Simulation summary

La<sub>5</sub>CuAg<sub>4</sub> (space group P4/mmm) | r2SCAN meta-GGA | states at the Fermi level 0.78 per eV per atom
Ag<sub>3</sub>Au<sub>2</sub>Zn<sub>9</sub> (space group C2/m) | r2SCAN meta-GGA | states at the Fermi level 0.23 per eV per atom
RaLa<sub>2</sub>Mn<sub>2</sub>O<sub>7</sub> (space group I4/mmm) | r²SCAN+U | states at the Fermi level 0.081 per eV per atom
NiAuZn (space group Cm) | r2SCAN meta-GGA | states at the Fermi level 0.30 per eV per atom
Ti<sub>4</sub>Fe<sub>5</sub>Zn (space group P4/mmm) | r2SCAN meta-GGA | states at the Fermi level 0.51 per eV per atom
VAgAl (space group P4/nmm) | r2SCAN meta-GGA | states at the Fermi level 0.41 per eV per atom
La<sub>3</sub>Pd<sub>2</sub>Ge<sub>3</sub> (space group Cmcm) | r2SCAN meta-GGA | states at the Fermi level 0.43 per eV per atom
Ni<sub>5</sub>Pt<sub>6</sub>Ge (space group Immm) | r2SCAN meta-GGA | states at the Fermi level 0.92 per eV per atom
LaMnZr2N4 (space group Cmcm) | r2SCAN meta-GGA | states at the Fermi level 0.25 per eV per atom
ScRuSn<sub>4</sub> (space group I4/mcm) | r2SCAN meta-GGA | states at the Fermi level 0.47 per eV per atom
ScPdCuIn (space group F-43m) | r2SCAN meta-GGA | states at the Fermi level 0.51 per eV per atom
La<sub>3</sub>FeAl<sub>3</sub>Ge<sub>2</sub> (space group P-62m) | r2SCAN meta-GGA | states at the Fermi level 0.18 per eV per atom